compound; case; functional; remark; result
amorphous SiO2 with 4.1 OH per nm²; etch step (*O)3SiF + Cl2(g) → (*O)2SiClF + *OCl (Cl2 breaking the Si-O back bond), at the Si that starts bonded to F at 1.58, O at 1.60, O at 1.61 and O at 1.63 Å, whose 1.63 Å bond breaks, 1.45 nm² cell; rev-vdW-DF2//r²SCAN+rVV10; "not checked against measurements; one patch of a glass that a learned potential made; one site of one small amorphous model; the reference surface relaxed to a lower form; the surface is metastable, as it has a lower form"; "adsorption energy of the pre-reaction complex (negative if exothermic) -0.41 eV; relative energy of the product (separated reactants = 0) 0.58 eV; ΔE_rxn (separated reactants → product, best site found) 0.09 eV"
Si(111), with one H on each top Si atom; etch step (*Si)GeBr3 + H2O(g) → *SiH + GeBr3(OH)(g) (H2O breaking the last Ge-Si back bond), 1.15 nm² cell; rev-vdW-DF2//r²SCAN+rVV10; not checked against measurements; "adsorption energy of the pre-reaction complex (negative if exothermic) -0.24 eV; energy of reaction for infinitely separated reactants and products 0.67 eV; energy of the adsorbed products relative to the separated reactants 0.31 eV; E_des of the gaseous product 0.36 eV"